Relaxed structures from a DFT study of Rh(CH2CHCH2)3 adsorbed on Rh(100)

They can include metastable forms and reference structures, such as a clean host or a free molecule. Learned potentials proposed many of the starting structures, and made any amorphous part.

A slab (C9H15Rh126), relaxed in rev-vdW-DF2 with the first 75 atoms held:
150
Lattice="13.4753 0 0 0 13.4753 0 0 0 25" pbc="T T F"
Rh 0 0 6
Rh 2.695 0 6
Rh 5.39 0 6
Rh 8.085 0 6
Rh 10.78 0 6
Rh 0 2.695 6
Rh 2.695 2.695 6
Rh 5.39 2.695 6
Rh 8.085 2.695 6
Rh 10.78 2.695 6
Rh 0 5.39 6
Rh 2.695 5.39 6
Rh 5.39 5.39 6
Rh 8.085 5.39 6
Rh 10.78 5.39 6
Rh 0 8.085 6
Rh 2.695 8.085 6
Rh 5.39 8.085 6
Rh 8.085 8.085 6
Rh 10.78 8.085 6
Rh 0 10.78 6
Rh 2.695 10.78 6
Rh 5.39 10.78 6
Rh 8.085 10.78 6
Rh 10.78 10.78 6
Rh 1.348 1.348 7.906
Rh 4.043 1.348 7.906
Rh 6.738 1.348 7.906
Rh 9.433 1.348 7.906
Rh 12.128 1.348 7.906
Rh 1.348 4.043 7.906
Rh 4.043 4.043 7.906
Rh 6.738 4.043 7.906
Rh 9.433 4.043 7.906
Rh 12.128 4.043 7.906
Rh 1.348 6.738 7.906
Rh 4.043 6.738 7.906
Rh 6.738 6.738 7.906
Rh 9.433 6.738 7.906
Rh 12.128 6.738 7.906
Rh 1.348 9.433 7.906
Rh 4.043 9.433 7.906
Rh 6.738 9.433 7.906
Rh 9.433 9.433 7.906
Rh 12.128 9.433 7.906
Rh 1.348 12.128 7.906
Rh 4.043 12.128 7.906
Rh 6.738 12.128 7.906
Rh 9.433 12.128 7.906
Rh 12.128 12.128 7.906
Rh 0 0 9.811
Rh 2.695 0 9.811
Rh 5.39 0 9.811
Rh 8.085 0 9.811
Rh 10.78 0 9.811
Rh 0 2.695 9.811
Rh 2.695 2.695 9.811
Rh 5.39 2.695 9.811
Rh 8.085 2.695 9.811
Rh 10.78 2.695 9.811
Rh 0 5.39 9.811
Rh 2.695 5.39 9.811
Rh 5.39 5.39 9.811
Rh 8.085 5.39 9.811
Rh 10.78 5.39 9.811
Rh 0 8.085 9.811
Rh 2.695 8.085 9.811
Rh 5.39 8.085 9.811
Rh 8.085 8.085 9.811
Rh 10.78 8.085 9.811
Rh 0 10.78 9.811
Rh 2.695 10.78 9.811
Rh 5.39 10.78 9.811
Rh 8.085 10.78 9.811
Rh 10.78 10.78 9.811
Rh 6.74 1.339 11.726
Rh 12.126 1.349 11.732
Rh 1.356 1.352 11.731
Rh 9.434 1.353 11.726
Rh 1.351 4.047 11.723
Rh 4.043 4.043 11.731
Rh 6.732 4.049 11.726
Rh 9.418 4.031 11.739
Rh 12.122 4.046 11.725
Rh 1.348 6.736 11.721
Rh 4.05 6.75 11.733
Rh 6.734 6.745 11.729
Rh 9.439 6.731 11.718
Rh 12.128 6.736 11.726
Rh 1.342 9.427 11.716
Rh 4.039 9.449 11.745
Rh 6.747 9.429 11.72
Rh 9.443 9.428 11.717
Rh 12.13 9.434 11.723
Rh 9.436 12.127 11.716
Rh 12.134 12.128 11.732
Rh 4.037 1.316 11.763
Rh 1.373 12.129 11.753
Rh 4.048 12.139 11.774
Rh 6.713 12.117 11.754
Rh 2.698 2.716 13.546
Rh 13.473 2.716 13.539
Rh 5.386 5.395 13.546
Rh 8.085 5.407 13.547
Rh 2.67 8.083 13.543
Rh 8.114 8.077 13.534
Rh -0.001 10.763 13.546
Rh 8.112 10.767 13.536
Rh 8.12 13.443 13.533
Rh 10.774 13.472 13.549
Rh 13.471 0.01 13.574
Rh 5.401 2.683 13.582
Rh 8.103 2.716 13.605
Rh 10.783 2.693 13.552
Rh 0.004 5.397 13.553
Rh 2.693 5.396 13.555
Rh 10.78 5.39 13.555
Rh 5.383 8.045 13.611
Rh 10.788 8.085 13.552
Rh 13.472 8.084 13.553
Rh 2.682 10.781 13.592
Rh 10.787 10.778 13.552
Rh 2.623 0.026 13.723
Rh 5.469 0.046 13.675
Rh 5.424 10.719 13.659
C 6.402 2.238 15.377
C 5.574 9.531 15.429
H 7.518 2.469 15.476
H 5.451 8.38 15.467
Rh 4.153 12.173 15.473
C 0.254 0.225 15.633
C 6.133 0.808 15.631
C 1.704 0.235 15.784
H 7.043 0.202 15.805
H 6.59 9.735 15.801
H 13.23 1.177 15.873
H 2.129 1.235 15.96
H 5.875 2.958 16.027
H 13.213 12.831 16.067
H 3.547 9.625 16.276
C 4.516 10.136 16.258
C 4.979 0.412 16.456
H 4.209 1.195 16.501
H 1.767 11.693 16.541
C 2.372 12.612 16.493
C 4.813 11.109 17.233
H 5.862 11.353 17.43
H 5.255 0.071 17.463
H 2.717 12.913 17.495
H 4.129 11.277 18.067

A slab (C9H15Rh126), relaxed in rev-vdW-DF2 with the first 75 atoms held:
150
Lattice="13.4753 0 0 0 13.4753 0 0 0 25" pbc="T T F"
Rh 0 0 6
Rh 2.695 0 6
Rh 5.39 0 6
Rh 8.085 0 6
Rh 10.78 0 6
Rh 0 2.695 6
Rh 2.695 2.695 6
Rh 5.39 2.695 6
Rh 8.085 2.695 6
Rh 10.78 2.695 6
Rh 0 5.39 6
Rh 2.695 5.39 6
Rh 5.39 5.39 6
Rh 8.085 5.39 6
Rh 10.78 5.39 6
Rh 0 8.085 6
Rh 2.695 8.085 6
Rh 5.39 8.085 6
Rh 8.085 8.085 6
Rh 10.78 8.085 6
Rh 0 10.78 6
Rh 2.695 10.78 6
Rh 5.39 10.78 6
Rh 8.085 10.78 6
Rh 10.78 10.78 6
Rh 1.348 1.348 7.906
Rh 4.043 1.348 7.906
Rh 6.738 1.348 7.906
Rh 9.433 1.348 7.906
Rh 12.128 1.348 7.906
Rh 1.348 4.043 7.906
Rh 4.043 4.043 7.906
Rh 6.738 4.043 7.906
Rh 9.433 4.043 7.906
Rh 12.128 4.043 7.906
Rh 1.348 6.738 7.906
Rh 4.043 6.738 7.906
Rh 6.738 6.738 7.906
Rh 9.433 6.738 7.906
Rh 12.128 6.738 7.906
Rh 1.348 9.433 7.906
Rh 4.043 9.433 7.906
Rh 6.738 9.433 7.906
Rh 9.433 9.433 7.906
Rh 12.128 9.433 7.906
Rh 1.348 12.128 7.906
Rh 4.043 12.128 7.906
Rh 6.738 12.128 7.906
Rh 9.433 12.128 7.906
Rh 12.128 12.128 7.906
Rh 0 0 9.811
Rh 2.695 0 9.811
Rh 5.39 0 9.811
Rh 8.085 0 9.811
Rh 10.78 0 9.811
Rh 0 2.695 9.811
Rh 2.695 2.695 9.811
Rh 5.39 2.695 9.811
Rh 8.085 2.695 9.811
Rh 10.78 2.695 9.811
Rh 0 5.39 9.811
Rh 2.695 5.39 9.811
Rh 5.39 5.39 9.811
Rh 8.085 5.39 9.811
Rh 10.78 5.39 9.811
Rh 0 8.085 9.811
Rh 2.695 8.085 9.811
Rh 5.39 8.085 9.811
Rh 8.085 8.085 9.811
Rh 10.78 8.085 9.811
Rh 0 10.78 9.811
Rh 2.695 10.78 9.811
Rh 5.39 10.78 9.811
Rh 8.085 10.78 9.811
Rh 10.78 10.78 9.811
Rh 1.351 1.349 11.718
Rh 12.131 1.345 11.716
Rh 4.04 1.35 11.721
Rh 6.737 1.352 11.731
Rh 9.426 1.368 11.741
Rh 4.039 4.04 11.726
Rh 6.764 4.037 11.744
Rh 12.108 4.042 11.743
Rh 1.337 4.052 11.724
Rh 1.341 6.742 11.726
Rh 4.041 6.735 11.724
Rh 6.747 6.737 11.724
Rh 12.127 6.73 11.733
Rh 1.344 9.43 11.726
Rh 4.052 9.421 11.74
Rh 6.739 9.437 11.728
Rh 9.44 9.435 11.721
Rh 12.129 9.439 11.716
Rh 1.352 12.127 11.721
Rh 4.041 12.12 11.72
Rh 6.742 12.135 11.732
Rh 9.424 12.142 11.727
Rh 12.129 12.133 11.716
Rh 9.438 4.062 11.778
Rh 9.439 6.714 11.76
Rh 0.006 0.005 13.549
Rh 0.011 2.676 13.546
Rh 5.367 2.7 13.537
Rh 2.69 5.388 13.543
Rh 2.688 8.083 13.543
Rh 8.12 8.114 13.526
Rh 0.003 10.804 13.54
Rh 8.092 10.777 13.548
Rh 10.781 10.795 13.542
Rh 5.359 13.467 13.536
Rh 10.808 13.468 13.537
Rh 2.689 0.002 13.55
Rh 2.686 2.696 13.552
Rh 10.811 2.697 13.572
Rh 0.037 5.356 13.559
Rh 5.39 5.402 13.576
Rh 0.041 8.129 13.603
Rh 5.383 8.102 13.595
Rh 10.811 8.114 13.594
Rh 2.698 10.782 13.553
Rh 5.396 10.785 13.554
Rh 8.097 13.428 13.609
Rh 8.027 2.621 13.711
Rh 8.031 5.444 13.691
Rh 10.798 5.425 13.771
C 12.072 7.666 15.302
H 8.038 0.32 15.447
C 5.839 6.335 15.404
C 7.784 1.458 15.478
Rh 9.323 3.881 15.474
C 11.924 6.215 15.489
H 5.614 7.445 15.499
H 13.138 8.025 15.516
H 10.563 1.377 15.668
H 12.846 5.634 15.704
C 7.266 6.057 15.659
H 6.724 1.516 15.766
H 7.88 6.96 15.828
H 11.433 8.305 15.94
C 10.675 5.682 15.971
H 5.116 5.8 16.043
H 9.95 6.446 16.27
C 10.086 2.077 16.379
C 7.669 4.875 16.416
C 8.672 2.108 16.469
H 6.853 4.154 16.556
H 10.778 4.841 16.698
H 10.701 2.304 17.254
H 8.208 2.387 17.423
H 8.2 5.091 17.358

A slab (C9H15Rh126), relaxed in rev-vdW-DF2 with the first 75 atoms held:
150
Lattice="13.4753 0 0 0 13.4753 0 0 0 25" pbc="T T F"
Rh 0 0 6
Rh 2.695 0 6
Rh 5.39 0 6
Rh 8.085 0 6
Rh 10.78 0 6
Rh 0 2.695 6
Rh 2.695 2.695 6
Rh 5.39 2.695 6
Rh 8.085 2.695 6
Rh 10.78 2.695 6
Rh 0 5.39 6
Rh 2.695 5.39 6
Rh 5.39 5.39 6
Rh 8.085 5.39 6
Rh 10.78 5.39 6
Rh 0 8.085 6
Rh 2.695 8.085 6
Rh 5.39 8.085 6
Rh 8.085 8.085 6
Rh 10.78 8.085 6
Rh 0 10.78 6
Rh 2.695 10.78 6
Rh 5.39 10.78 6
Rh 8.085 10.78 6
Rh 10.78 10.78 6
Rh 1.348 1.348 7.906
Rh 4.043 1.348 7.906
Rh 6.738 1.348 7.906
Rh 9.433 1.348 7.906
Rh 12.128 1.348 7.906
Rh 1.348 4.043 7.906
Rh 4.043 4.043 7.906
Rh 6.738 4.043 7.906
Rh 9.433 4.043 7.906
Rh 12.128 4.043 7.906
Rh 1.348 6.738 7.906
Rh 4.043 6.738 7.906
Rh 6.738 6.738 7.906
Rh 9.433 6.738 7.906
Rh 12.128 6.738 7.906
Rh 1.348 9.433 7.906
Rh 4.043 9.433 7.906
Rh 6.738 9.433 7.906
Rh 9.433 9.433 7.906
Rh 12.128 9.433 7.906
Rh 1.348 12.128 7.906
Rh 4.043 12.128 7.906
Rh 6.738 12.128 7.906
Rh 9.433 12.128 7.906
Rh 12.128 12.128 7.906
Rh 0 0 9.811
Rh 2.695 0 9.811
Rh 5.39 0 9.811
Rh 8.085 0 9.811
Rh 10.78 0 9.811
Rh 0 2.695 9.811
Rh 2.695 2.695 9.811
Rh 5.39 2.695 9.811
Rh 8.085 2.695 9.811
Rh 10.78 2.695 9.811
Rh 0 5.39 9.811
Rh 2.695 5.39 9.811
Rh 5.39 5.39 9.811
Rh 8.085 5.39 9.811
Rh 10.78 5.39 9.811
Rh 0 8.085 9.811
Rh 2.695 8.085 9.811
Rh 5.39 8.085 9.811
Rh 8.085 8.085 9.811
Rh 10.78 8.085 9.811
Rh 0 10.78 9.811
Rh 2.695 10.78 9.811
Rh 5.39 10.78 9.811
Rh 8.085 10.78 9.811
Rh 10.78 10.78 9.811
Rh 1.346 1.343 11.717
Rh 4.041 1.342 11.72
Rh 9.435 1.343 11.717
Rh 12.131 1.344 11.719
Rh 6.737 1.354 11.719
Rh 1.359 4.046 11.727
Rh 4.052 4.041 11.73
Rh 9.42 4.047 11.736
Rh 12.135 4.043 11.727
Rh 1.353 6.73 11.726
Rh 4.058 6.739 11.743
Rh 12.129 6.74 11.734
Rh 1.345 9.436 11.717
Rh 4.034 9.45 11.722
Rh 6.733 9.418 11.727
Rh 9.431 9.429 11.735
Rh 12.125 9.431 11.724
Rh 1.348 12.128 11.727
Rh 4.043 12.13 11.734
Rh 6.738 12.134 11.727
Rh 9.434 12.127 11.734
Rh 12.129 12.127 11.725
Rh 6.736 4.072 11.768
Rh 6.748 6.725 11.782
Rh 9.402 6.736 11.765
Rh 5.39 0.01 13.549
Rh 8.087 0.018 13.549
Rh 0.008 2.692 13.547
Rh 2.688 2.668 13.537
Rh 5.383 2.675 13.546
Rh 8.082 2.674 13.545
Rh 10.795 2.671 13.533
Rh 0.008 5.392 13.544
Rh 2.681 8.113 13.531
Rh 10.794 8.095 13.547
Rh -0.001 0.001 13.554
Rh 2.647 5.392 13.607
Rh 10.788 5.374 13.571
Rh 0.005 8.09 13.553
Rh 5.374 8.113 13.556
Rh 0.002 10.777 13.555
Rh 2.685 10.786 13.556
Rh 5.402 10.788 13.607
Rh 8.062 10.784 13.573
Rh 10.797 10.785 13.551
Rh 2.692 13.472 13.553
Rh 10.779 13.469 13.553
Rh 5.329 5.336 13.715
Rh 8.156 5.328 13.73
Rh 8.104 8.154 13.705
C 4.061 5.311 15.437
Rh 6.706 6.701 15.419
H 2.901 5.393 15.457
C 10.501 5.036 15.608
C 7.495 10.36 15.595
C 6.062 10.65 15.625
C 7.978 8.97 15.676
H 8.691 3.865 15.819
H 11.069 4.114 15.823
C 9.055 4.905 15.765
H 4.29 4.341 15.904
H 4.105 7.423 16.034
H 5.425 9.836 16.007
H 8.16 11.127 16.027
H 10.945 5.918 16.094
H 8.995 8.867 16.079
H 5.797 11.627 16.051
C 4.622 6.463 16.162
H 7.272 8.36 16.329
C 8.31 5.861 16.573
H 8.913 6.725 16.889
C 5.548 6.305 17.208
H 7.809 5.385 17.423
H 5.757 5.298 17.578
H 5.705 7.11 17.931

A slab (C9H15Rh126), relaxed in rev-vdW-DF2 with the first 75 atoms held:
150
Lattice="13.4753 0 0 0 13.4753 0 0 0 25" pbc="T T F"
Rh 0 0 6
Rh 2.695 0 6
Rh 5.39 0 6
Rh 8.085 0 6
Rh 10.78 0 6
Rh 0 2.695 6
Rh 2.695 2.695 6
Rh 5.39 2.695 6
Rh 8.085 2.695 6
Rh 10.78 2.695 6
Rh 0 5.39 6
Rh 2.695 5.39 6
Rh 5.39 5.39 6
Rh 8.085 5.39 6
Rh 10.78 5.39 6
Rh 0 8.085 6
Rh 2.695 8.085 6
Rh 5.39 8.085 6
Rh 8.085 8.085 6
Rh 10.78 8.085 6
Rh 0 10.78 6
Rh 2.695 10.78 6
Rh 5.39 10.78 6
Rh 8.085 10.78 6
Rh 10.78 10.78 6
Rh 1.348 1.348 7.906
Rh 4.043 1.348 7.906
Rh 6.738 1.348 7.906
Rh 9.433 1.348 7.906
Rh 12.128 1.348 7.906
Rh 1.348 4.043 7.906
Rh 4.043 4.043 7.906
Rh 6.738 4.043 7.906
Rh 9.433 4.043 7.906
Rh 12.128 4.043 7.906
Rh 1.348 6.738 7.906
Rh 4.043 6.738 7.906
Rh 6.738 6.738 7.906
Rh 9.433 6.738 7.906
Rh 12.128 6.738 7.906
Rh 1.348 9.433 7.906
Rh 4.043 9.433 7.906
Rh 6.738 9.433 7.906
Rh 9.433 9.433 7.906
Rh 12.128 9.433 7.906
Rh 1.348 12.128 7.906
Rh 4.043 12.128 7.906
Rh 6.738 12.128 7.906
Rh 9.433 12.128 7.906
Rh 12.128 12.128 7.906
Rh 0 0 9.811
Rh 2.695 0 9.811
Rh 5.39 0 9.811
Rh 8.085 0 9.811
Rh 10.78 0 9.811
Rh 0 2.695 9.811
Rh 2.695 2.695 9.811
Rh 5.39 2.695 9.811
Rh 8.085 2.695 9.811
Rh 10.78 2.695 9.811
Rh 0 5.39 9.811
Rh 2.695 5.39 9.811
Rh 5.39 5.39 9.811
Rh 8.085 5.39 9.811
Rh 10.78 5.39 9.811
Rh 0 8.085 9.811
Rh 2.695 8.085 9.811
Rh 5.39 8.085 9.811
Rh 8.085 8.085 9.811
Rh 10.78 8.085 9.811
Rh 0 10.78 9.811
Rh 2.695 10.78 9.811
Rh 5.39 10.78 9.811
Rh 8.085 10.78 9.811
Rh 10.78 10.78 9.811
Rh 4.049 1.335 11.712
Rh 6.734 1.35 11.739
Rh 9.437 1.349 11.733
Rh 12.136 1.367 11.748
Rh 4.038 4.043 11.724
Rh 6.738 4.041 11.737
Rh 9.443 4.04 11.744
Rh 1.348 6.728 11.728
Rh 4.045 6.744 11.719
Rh 6.739 6.737 11.724
Rh 9.43 6.734 11.728
Rh 12.125 6.744 11.723
Rh 1.341 9.426 11.731
Rh 4.042 9.435 11.723
Rh 6.735 9.437 11.724
Rh 9.425 9.437 11.716
Rh 12.125 9.434 11.715
Rh 1.341 12.125 11.725
Rh 4.042 12.12 11.72
Rh 6.737 12.131 11.73
Rh 9.433 12.135 11.723
Rh 12.128 12.127 11.716
Rh 1.349 1.36 11.756
Rh 1.327 4.014 11.772
Rh 12.145 4.053 11.761
Rh 8.077 0.003 13.55
Rh 5.396 5.412 13.54
Rh 2.712 8.088 13.545
Rh 10.75 8.111 13.527
Rh 10.776 10.768 13.535
Rh 13.472 10.776 13.542
Rh 2.696 13.449 13.54
Rh 2.741 2.627 13.599
Rh 5.354 2.718 13.623
Rh 8.075 2.694 13.555
Rh 10.74 2.723 13.563
Rh 2.731 5.426 13.566
Rh 8.087 5.391 13.559
Rh 10.803 5.434 13.636
Rh 0.004 8.12 13.562
Rh 5.393 8.096 13.554
Rh 8.075 8.085 13.55
Rh 2.691 10.78 13.553
Rh 5.386 10.782 13.555
Rh 8.083 10.781 13.553
Rh 10.733 13.434 13.6
Rh 5.382 13.47 13.553
Rh 13.462 13.454 13.59
Rh 13.442 5.446 13.666
Rh 13.461 2.654 13.832
C 12.193 0.324 15.31
Rh 1.557 4.237 15.33
C 12.316 1.768 15.529
H 12.983 7.418 15.454
H 11.133 13.417 15.512
C 4.823 3.071 15.644
C 11.562 5.779 15.607
C 12.941 6.294 15.586
H 11.382 2.328 15.734
H 5.329 4.014 15.909
H 10.808 6.518 15.93
H 12.843 13.153 15.928
H 5.396 2.2 16.016
C 0.071 2.338 15.982
C 3.439 3.021 16.16
H 11.454 4.828 16.15
H 0.859 1.629 16.255
H 3.045 2.009 16.316
C 0.541 5.782 16.436
H 13.454 3.211 16.644
H 1.316 6.524 16.663
C 2.895 4.067 16.964
H 3.494 4.973 17.098
H 0.194 5.265 17.344
H 2.276 3.801 17.827
